| compound | system | functional | remark | result |
|---|---|---|---|---|
| clean Si(001)-2x1 | neutral Te atom on Si's site, 2.36 nm² surface cell | RPBE//r2SCAN+rVV10 | r2SCAN+rVV10 missed its lab check; a structure isn't fully relaxed; includes a rearrangement of the surface; may include the trapping of the dopant's carrier | segregation energy from the ninth to the top atomic layer, negative if favourable -3.28 eV; segregation energy from the ninth to the third atomic layer (under a dimer row), negative if favourable -0.71 eV; segregation energy from the ninth to the fourth atomic layer (under a dimer row), negative if favourable -1.24 eV |
| amorphous In-Zn mixed oxide with a molar In-to-Zn ratio of 1:1 | O atom (neighbours Zn at 1.92 Å (which has 4 O), Zn at 1.98 Å (4 O), In at 2.12 Å (5 O), In at 2.53 Å (5 O); 2.38 Å from the defect) at an O vacancy with one H 4.1 Å away (charge -1; as H on metal; the missing O was bonded to 2 In and 2 Zn; the metals nearest to the vacant site are Zn at 1.6 Å, In at 1.8 Å, In at 2.5 Å, In at 3.1 Å and Zn at 3.3 Å) | DFT-r2SCAN | such values missed their lab check; a learned potential made the glass; metals trap two of the electrons, and in HSE06 such forms are almost never as stable as charge +1 | C_Q (e²qQ/h) of ¹⁷O 2.76 MHz; quadrupolar asymmetry parameter ηQ 0.58 |